Within HSE, Cr on Zr's site in HfZrO4 [P-1] (an ordered alloy, with the pure elements as reservoirs) (remark: a hybrid suits this metal reservoir poorly; not checked against measurements) is found to have a ΔH_f (E_F = E_VBM + E_g/2) of 5.12 eV, a defect charge state q (E_F at midgap) of -1 e, a defect formation energy of the +2 charge state for E_F at the valence band edge of 5.19 eV, a defect formation energy of the +1 charge state for E_F at the valence band edge of 5.53 eV, a defect formation energy of the 0 charge state for E_F at the valence band edge of 6.34 eV and a defect formation energy of the -1 charge state for E_F at the valence band edge of 7.85 eV.
Within HSE, Mo_i in h-BN (with the pure elements as reservoirs) (remark: a lower state may be missing; a hybrid suits this metal reservoir poorly; not checked against measurements) is found to have a ΔH_f (E_F = E_VBM + E_g/2) of 4.85 eV, a defect charge state q (E_F at midgap) of 0.00 e, a defect formation energy of the +2 charge state for E_F at the valence band edge of 1.05 eV, a defect formation energy of the +1 charge state for E_F at the valence band edge of 2.11 eV, a defect formation energy of the 0 charge state for E_F at the valence band edge of 4.85 eV and a defect formation energy of the -2 charge state for E_F at the valence band edge of 15.84 eV.
Within ωB97X-D3(BJ), the gas-phase protonolysis TS for TiI4 + (CH3)3CNH2 → Ti((CH3)3CNH)I3 + HI (singlet path) is found to have a length of the forming H–I bond of 1.83 angstrom and a Mayer bond order of the incipient H···I bond of 0.72.
H interstitial in amorphous Ga-Zn-O (Ga:Zn = 1:5) (150-atom sample no. 1) was studied in r²SCAN (remark: a learned potential made the glass; not checked against measurements), where its mean energy over all O sites relative to the most stable form found, charge +1 equals 0.84 eV and its standard deviation of the O-site energies, all sites, +1 charge state equals 0.38 eV.
Within GGA-PBEsol, randomly placed H atoms on N sites in HfN [#225] (2.9 per 100 lattice sites, or 6% of the N sites) is found to have a N(E_F) of 0.31 states/(eV atom).
A Zn atom (bonded to 4 O at 1.94 to 2.06 Å) in InGaZnO4 quenched into the amorphous state at 3 K ps⁻¹ (defect-free, quenched sample 3) was studied in r²SCAN (remark: such values missed their lab check; a learned potential made the glass), where its zinc-67 quadrupolar coupling C_Q equals -15.0 MHz and its EFG asymmetry parameter η equals 0.46.
Within GGA-PBEsol, anatase-phase TiO2 with 1 Ti replaced by Y and 1 O replaced by Cl in a cell of 16 formula units (lowest arrangement found, stress-free, space group Pm, the ideal anatase cell's axes a ≤ b) (remark: not checked against measurements; includes local shifts around the defects) is found to have an average polar displacement of Ti along a of 0.034 angstrom, an average Ti polar off-centering along b of 0.000 angstrom and an avg. Ti polar shift ∥ c of 0.002 angstrom.
P-toluidine adsorbed on clean Cu(111) (0.88 nm² cell, gas at 10 Pa) was studied in transition-state theory on rev-vdW-DF2//r2SCAN+rVV10 (remark: this method missed its lab check on desorption), where its log10(equilibrium coverage) of the molecularly adsorbed species at 250 °C, as a fraction of sites and with reactions neglected equals -5.0.
An In atom (bonded to 5 O; 3.85 Å from the defect) at an O vacancy (charge +2; the missing O was bonded to 3 In; nearest metals In at 2.5 Å, In at 2.5 Å, In at 2.5 Å, In at 3.3 Å and Zn at 3.4 Å) in amorphous In-Ga-Zn oxide (In:Ga:Zn = 2:1:2) was studied in r²SCAN (remark: not checked against measurements; a learned potential made the glass; includes a lasting rearrangement of the glass; without the cell's charged background, about 0.2 eV higher per unit of positive charge; with the core hole its sign may differ), where its initial-state indium 1s core-electron binding energy minus its mean value in the film without defects equals 0.41 eV and its In 1s binding energy shift in the initial-state approximation, relative to the same atom without the defect equals 0.11 eV.
Within a mean-field microkinetic model on r2SCAN+rVV10//rev-vdW-DF2 (worse than guessing on published processes), the Ir(CH2CHCH2)3/O2 thermal ALD process for Ir on Ir(111) (doses: 10 Pa for 2 s then 100 Pa for 10 s, with 5 s purges) (remark: this model missed its lab check; the precursor already loosens a ligand as it lands; the model has no sink for the precursor's carbon, so any that stays limits growth; unlimited, CVD-like growth from an endless supply of gas, with solid C favoured) is found to have a net Ir atom uptake per ALD cycle at 400 °C of 4.1 atoms/nm².
An O atom (bonded to 3 Si at 1.69 to 1.75 Å; 4.0 Å from the defect's centre; 0.4 Å into the amorphous SiO2 from the interface) at an O vacancy (charge +2; 2.7 Å into the amorphous SiO2 from the interface) in a stack of SiO2/Si3N4 was studied in r2SCAN ΔSCF on HSE06 geometries (remark: atoms' shifts narrowly missed their lab check; one small model of the interface), where its ΔE_B(O 1s) referenced to the average line position inside the a-SiO2 layer without the defect equals 2.88 eV.
rutile TiO2 codoped with 2 In_Ti and 2 F_O per 8 f.u. (lowest arrangement found, stress-free, space group Amm2, the ideal rutile cell's axes a ≤ b) was studied in DFT-LDA (remark: not checked against measurements), where its cell parameter a equals 4.646 angstrom, its b lattice parameter equals 4.646 angstrom, its cell length c equals 3.028 angstrom, its volume per formula unit equals 32.64 Å3 and its largest departure of a unit-cell angle from 90° equals 3.0 deg.
Within PBEsol ΔSCF on r2SCAN+rVV10 geometries, a surface O atom (bonded to 3 Zr, and to Hf of the adsorbate; 0.3 Å below the adsorbate-free surface's top heavy atom) beside intact adsorbed HfCp(NMe2)3 on clean (-111) face of ZrO2 in the monoclinic phase (coverage 0.75 per nm²) (remark: its lab check passed, but had no case like this) is found to have a BE(O 1s) relative to E_vac of the surface prior to adsorption (single-line experimental calibration) of 535.13 eV and a XPS chemical shift of O 1s from the substrate component of -0.21 eV.
The reaction O-H* + SiH3(NiPr2) → O-SiH3* + HNiPr2 (first ligand exchange) on amorphous SiO2 with 4.1×10¹⁴ OH/cm² (1.45 nm² cell) was studied in r2SCAN+rVV10 (remark: one patch of a glass that a learned potential made; the reference surface relaxed to a lower form), where its r(Si-O), bond formed, in the product geometry equals 1.66 angstrom.
Within PBE0-D3(BJ)//ωB97X-D3(BJ), gaseous MoO2I (name: iododioxomolybdenum) (remark: not checked against measurements; probably a little low, as the bonds to iodine come out too short) is found to have an electron affinity (vertical) of 2.17 eV and a vertical detachment energy (VDE) of the anion of 2.94 eV.
Ni_Ga in monoclinic Ga2O3 (octahedral Ga site, charge -1, 2 unpaired electrons, no free-carrier scattering, averaged over directions) was studied in HSE06 (partly with r2SCAN force constants) + T-matrix and Boltzmann transport (remark: the same calculation in r2SCAN missed its lab check on dopants that give free carriers; the defect's scattering is probably a little low; leaves out scattering by the defect's spin or reorientation), where its lattice thermal conductivity κ_L (300 K, 1e17 defects/cm³) equals 16.2 W m⁻¹ K⁻¹, its lattice thermal conductivity κ_L (300 K, 1e18 defects/cm³) equals 16.2 W m⁻¹ K⁻¹, its lattice thermal conductivity at 300 K for a defect concentration of 1 × 10¹⁹ cm⁻³ equals 16.2 W m⁻¹ K⁻¹, its k_ph (300 K, defect conc. 1e20 cm⁻³) equals 15.9 W m⁻¹ K⁻¹ and its phonon thermal conductivity at 300 K and a defect density of 1 × 10²¹ cm⁻³ equals 13.6 W m⁻¹ K⁻¹.
Within HSE, Os on Si's site in 4H-SiC [P63mc] (on the quasi-cubic site of Si, net spin 1 μB at charge +1 and 0 μB at charge 0, in a metastable form at charge 0) (remark: such values missed their lab check) is found to have a spectral width of the emission at T = 0 K (e⁻ capture, initial q = +1) of 0.34 eV and a full width at half maximum of the emission band at 0 K for hole capture at charge 0 of 0.34 eV.
Within HSE06 on r2SCAN geometries, an In atom (bonded to 6 O at 2.06 to 2.36 Å) in amorphous oxide of In and Ga in the atomic ratio 1:1 (defect-free, quenched sample 1) (remark: such values missed their lab check, which had only other elements; a learned potential made the glass) is found to have a ¹¹⁵In NMR quadrupolar coupling parameter C_Q of -250 MHz.
Within RPBE//r2SCAN+rVV10, the reaction Al(CH3)* + F* + Al(CH3)3(g) → Al(CH3)2* + AlF(CH3)2(g) at a top Al atom (originally bonded to 2 O and 2 F) on F-covered amorphous Al2O3 (7.2 F atoms/nm²) (1.11 nm² cell) (remark: not checked against measurements; a state may be metastable; one patch of a glass that a learned potential made; the surface is metastable, as it has a lower form) is found to have a ligand uptake energy (negative = exothermic) of 0.09 eV.
the reaction of SiCl(CH3)3 with N2H4 to form SiCl(CH3)2(NHNH2) and CH4 in the gas phase was studied in ωB97M-V//ωB97X-D3(BJ), where its ΔH_r(T = 298 K) equals -65.6 kJ/mol, its ΔG_rxn (100 °C, 1 bar) equals -60.8 kJ/mol, its ΔG_rxn (200 °C, 1 bar) equals -59.3 kJ/mol, its ΔG_rxn (300 °C, 1 bar) equals -57.7 kJ/mol and its ΔG_rxn (400 °C, 1 bar) equals -56.0 kJ/mol.
Within RPBE ΔSCF on r2SCAN+rVV10 geometries, a surface Si atom (bonded to 4 Ni, and to O of the adsorbate; 0.1 Å above the adsorbate-free surface's top heavy atom; one of 2 alike) beside reacted O2 (split into 2 × O (on Si)) on bare NiSi(010), in the setting Pnma, whose b is the shortest axis (coverage 0.89 per nm²) (remark: its lab check passed, but had no case like this; the thin slab distorts; the surface is metastable, as it has a lower form; other products may be lower) is found to have a Si 2p3/2 core-level binding energy (CLBE, Fermi-level reference, aligned to one measured peak) of 99.84 eV and a XPS chemical shift of Si 2p3/2 from the substrate component of 0.16 eV.
Within PBEsol + Landauer transport, the Σ17 (410)[001] symmetric tilt grain boundary in rock-salt TiC (remark: the same calculation in r2SCAN missed its lab check on pure metals' clean boundaries) is found to have an area-specific resistance of 14.0 fΩ m², a R̄ of 81.2 % and a Landauer G/A of 0.05819 ×10¹⁵ S/m².
an isolated neutral Ar–Ni atom pair (lowest electronic state found, relative to the separate atoms) was studied in scalar-relativistic ωB97M-V (remark: not checked against measurements), where its pair interaction energy at an interatomic distance of 1.8 Å equals 1.849 eV, its pair interaction energy at an interatomic distance of 2 Å equals 0.930 eV, its pair interaction energy at an interatomic distance of 2.2 Å equals 0.439 eV, its pair interaction energy at an interatomic distance of 2.4 Å equals 0.235 eV, its pair interaction energy at an interatomic distance of 2.6 Å equals 0.143 eV and its pair interaction energy at an interatomic distance of 2.8 Å equals 0.097 eV.
the gas-phase dissociative electron attachment e⁻ + Mg(OEt)2 → Mg(OEt)⁻ + OEt was studied in ωB97M-V//ωB97X-D3(BJ) (remark: not checked against measurements; a structure keeps a stray imaginary mode), where its thermochemical threshold E_th(0 K) equals 2.74 eV.
Within r2SCAN+rVV10, a threefold-coordinated C atom (Si_3≡C•) near the interface of SiO2 on polar 4H-SiC faces (0.8 Å into the 4H-SiC from interface 2, the C face, (000-1), of 4H-SiC against SiO2, total charge 0, reaction: C-F + H2O → C-OH + HF) (remark: one path at one site in one model; an end point may not be fully relaxed; the reactants have a lower arrangement; not checked against measurements) is found to have an initial-state energy E_IS referenced to the isolated neutral passivated dangling bond and H2O(g) of -0.38 eV.
monoclinic (P21/c) Hf0.5Zr0.5O2 with Si on 6.25% of the cation sites (clamped to the polar phase's (001) plane at +2% biaxial strain, in its own lowest orientation, one quasi-random Hf15Zr15Si2O64 cell) was studied in r2SCAN+rVV10, where its CN_eff(Si) equals 4.4, its average length of bonds to Si equals 1.720 angstrom, its CN_eff(Hf) equals 6.4, its average length of bonds to Hf equals 2.119 angstrom, its CN_eff(Zr) equals 6.4 and its average length of bonds to Zr equals 2.132 angstrom.
One impact of a neutral 25 eV H atom on single MoS2 sheet (incident along the normal, on a line that passes 1.44 Å from S at the top and 1.89 Å from S at the top, slab at 0 K, depths below the host's highest atom, negative above it) was studied in r2SCAN molecular dynamics (remark: one trajectory, not a mean), where its E_k(slab) after 0.1 fs equals 0.00 eV, its E_k(slab) after 1 fs equals 0.00 eV, its E_k(slab) after 1.9 fs equals 0.00 eV, its E_k(slab) after 2.9 fs equals 0.00 eV, its E_k(slab) after 3.8 fs equals 0.00 eV and its E_k(slab) after 4.7 fs equals 0.00 eV.
Within transition-state theory on optB88-vdW//r2SCAN+rVV10, the reaction NH2* + AcOH → OAc* + NH3 (AcOH = acetic acid) on AlN(0001), with NH2 on three in four of the top Al atoms and NH3 on the rest (1.00 nm² cell, gas at 10 Pa) (remark: r2SCAN+rVV10 missed its lab check on sticking probabilities; a lower path may exist; the polar slab has an unscreened field; with estimated vibrations) is found to have a log10 of the surface reaction rate constant relative to the adsorbed state, k in s⁻¹, T = 250 °C of -15.6.
Within r2SCAN+rVV10, a short-circuited Pt(111)/Hf0.5Zr0.5O2(001)/Pt(111) capacitor with a polar Pca2_1 film (8 cation planes thick, ordered alloy, fcc Pt strained to fit the film, abrupt single-domain model, polarization counted from cubic fluorite, planes counted from the interface that the polarization points away from) (remark: not checked against measurements; the electrode is strained by up to 5.7%; an electrode reconstructed) is found to have a Fermi-level density of states of cation layer 1 of 0.031 per eV per cation, a Fermi-level density of states of cation layer 2 of 0.0021 per eV per cation, a Fermi-level density of states of cation layer 3 of 0.00016 per eV per cation, a Fermi-level density of states of cation layer 4 of 1.3e-05 per eV per cation, a Fermi-level density of states of cation layer 5 of 2.6e-05 per eV per cation and a Fermi-level density of states of cation layer 6 of 0.00036 per eV per cation.
A C atom (in C8H10ORu; bonded to O and Ru, and to 2 Ru of the surface) of reacted RuCpEt(CO)2 (split into C8H10ORu (on Ru) and CO (on Ru)) on clean Ru(0001) (coverage 0.99 per nm²) was studied in r2SCAN ΔSCF on r2SCAN+rVV10 geometries (remark: not checked against measurements; other products may be lower), where its core-level C 1s binding-energy shift (relative to C bonded to O and Ru in gaseous RuCpEt(CO)2, after adding the adsorbate-free surface's work function) equals -2.05 eV, its initial-state part of the C 1s shift (relative to C bonded to O and Ru in gaseous RuCpEt(CO)2, after adding the adsorbate-free surface's work function) equals 1.00 eV and its final-state (screening) part of the C 1s shift (relative to C bonded to O and Ru in gaseous RuCpEt(CO)2, after adding the adsorbate-free surface's work function) equals -3.05 eV.
Within ωB97M(2)//PBE0-D3(BJ), the gas-phase reaction [Al(SMe)3]2 → 2 Al(SMe)3 (remark: not checked against measurements) is found to have an enthalpy of dissociation at 298 K of 169.6 kJ/mol.
Within PBE0-D3(BJ), the gas-phase reaction [TaH5]2 → 2 TaH5 (remark: not checked against measurements) is found to have an enthalpy of dissociation at 298 K of 304.2 kJ/mol and an entropy change of the reaction at 298 K and 1 bar of 173 J/(mol K).